r2SCAN run on Al₄La (space group I4/mmm), on the lattice of Mg4La (remark: doubtful) finished: Drude plasma energy (in the basal plane) = 4.802 eV, Drude plasma energy (along c) = 6.072 eV
PBEsol run on Sc₂HfN₂ (space group R3̄m) (remark: doubtful) finished: Drude plasma energy (in the basal plane) = 2.945 eV, resistivity times mean free path, ρλ (along c) = 44.73 10⁻¹⁶ Ω m²
r2SCAN run on Sc4La (space group I4/m) (remark: doubtful) finished: Drude plasma energy (in the basal plane) = 2.814 eV, Drude plasma energy (along c) = 3.243 eV, resistivity times mean free path, ρλ (along c) = 11.48 10⁻¹⁶ Ω m²
r2SCAN run on D022 NbAl₃ (space group I4/mmm) (remark: doubtful) finished: Drude plasma energy (in the basal plane) = 1.607 eV, resistivity times mean free path, ρλ (along c) = 71.61 10⁻¹⁶ Ω m²
PBEsol run on Zr₄Cu (space group I4/mmm), on the lattice of Zr4Ag (remark: doubtful) finished: Drude plasma energy (in the basal plane) = 3.130 eV
r2SCAN run on TiPtRhZn (space group I4̄m2), on the lattice of TiPtNiZn (remark: doubtful) finished: Drude plasma energy (in the basal plane) = 4.048 eV
PBEsol run on TaNiP (space group P6̄m2), on the lattice of HfNiP (remark: doubtful) finished: Drude plasma energy (in the basal plane) = 1.679 eV
r2SCAN run on HfRhPtIn (space group I4̄m2) (remark: doubtful) finished: Drude plasma energy (in the basal plane) = 1.978 eV, resistivity times mean free path, ρλ (in the basal plane) = 53.41 10⁻¹⁶ Ω m²